* hydrogen-terminated Si(001)-2×1 surface, reaction AsH3(g) + H* → AsH2* + H2(g) (exchange with a surface group; the two bonds swap partners) at a surface Si atom, 2.36 nm² surface cell: RPBE//r2SCAN+rVV10 (remark: not checked against measurements) activation barrier relative to the adsorbed state 1.97 eV, E<sub>TS</sub> relative to separated reactants 2.18 eV, backward barrier from the adsorbed products 2.31 eV, energetic span δE, max(E<sub>j</sub> − E<sub>i</sub>) with state j after state i, desorption included 2.18 eV
* α-cristobalite SiO2(101) with 4.9 single silanols per nm², etch step (*O)SiF3 + HCl(g) → *OH + SiClF3(g) (HCl breaking the last Si-O back bond; once the site has reacted with 2 HF), 1.63 nm² cell: RPBE//r2SCAN+rVV10 (remark: r2SCAN+rVV10 missed its lab check on barriers) activation barrier relative to the adsorbed state 1.69 eV, transition state energy with respect to the separated reactants 1.51 eV, backward barrier from the adsorbed product state 1.33 eV